First-principles data

Sc4SeS4 in #12 was studied in r2SCAN meta-GGA, where its states at the Fermi level per eV per atom of its element (Sc 3d) equals 0.85, its states at the Fermi level per eV per atom of its element (Se 4p) equals 0.060 and its states at the Fermi level per eV per atom of its element (S 3p) equals 0.060. Within HSE06 hybrid DFT, C9H17NO4 in #4 is found to have a calculated band gap of 6.81 eV.